Calculated properties

[HSE06] (11-20) Ge2Si7C surface (No. 160), 5.6 Å film: work function = 5.1 eV
[HSE06] (1 1 0) GaAuCa2 surface (No. 123), 7.6 Å film: density of electronic states g(E) within roughly 0.2 eV on either side of the Fermi level = 0.557 states/eV per atom
[HSE06] Al2GaN3, (010)-oriented film, about 14 Å thick ({110} on the underlying cubic axes), with B for the outermost Al: theoretical smallest valence-to-conduction band gap at the same k-point = 3.281 eV
[HISS] ScCrO3 (Pnma), (001) surface, 10.0 Å film (remark: not the ground state): net magnetization = 0.6 μB per atom
[HSE06] Ga2Al8P4Sb5As (C2): average distance from As to its 4 nearest neighbors = 2.470 Å, average distance from Sb to its 4 nearest neighbors = 2.618 Å
[optPBE-vdW] (0 1 0) TlMgCsTe2 surface (No. 12), 9.4 Å film: theoretical smallest valence-to-conduction band gap at the same k-point = 1.844 eV
[r²SCAN] MgSc5Zn4 (P4/mmm), Ti substituting for Sc (site 3 of 3), 1 in 20: density of electronic states g(E) within roughly 0.4 eV on either side of the Fermi level = 0.751 states/eV per atom, spin polarization around the Fermi energy = -0.35 %, largest local spin magnetic moment μ_spin = 1.435 μB
[r2SCAN+rVV10] (1 0 0) Ni5Rh4 surface (No. 139), 15.5 Å film: net magnetization = 0.9 μB per atom